Crystal & Case & Method & Volume that one added Au atom takes up [Å³] & Change of the cell's net moment with one Au atom added [μB] \\
\hline
D022 titanium trialuminide & Au$_\text{i}$ & r²SCAN & 26.4 & 0.00 \\